DFT results

[NEVPT2] wolframite-type scandium tantalate: energy of Cr³⁺'s ⁴T2 band = 1.76 eV, energy of Cr³⁺'s ⁴T1(F) band = 2.77 eV